Calculated properties

compound, space group, case, theory, remark, calculated energy gap [eV]
(11-20) Al2C2Ta3Zr surface, "P3m1, no. 156", d_slab = 6.2 Å, PBEsol, -, 0.00
(100) ordered AlP0.8Sb0.2 surface, "I-4, no. 82", d_slab = 8.8 Å, r2SCAN, -, 0.38
(11-20) F6RuTl surface, "R-3m, no. 166", d_slab = 3.9 Å, HSE06, -, 3.45
(100) CN3Ti6 surface, "P21/m, no. 11", d_slab = 8.0 Å, PBEsol, -, 0.00
Lu4Pd3PtSi4, "C2, no. 5", -, PBEsol, doubtful: it relaxed to a cell whose proportions differ from the given one's by over 8%, 0.00
BaCaAs2, P-6m2, "(11-20) surface, 14.2 Å film", HISS+SOC, -, 0.40
MgPd2Y3, "P4/mmm, no. 123", -, LDA, -, 0.00
RuNiCuAl2, I4mm, "(100) surface, 8.9 Å film", MVS, -, 0.00